Calculated properties

We ran DSH on NaLaSe2 (space group R-3m, #166) and found that its calculated min. direct gap is 4.020 eV.
We ran DD-RSH-CAM on ZnSeF (space group C2, #5) (+1.6% biaxial strain in the (001) plane) and found that its calculated min. direct gap is 3.990 eV.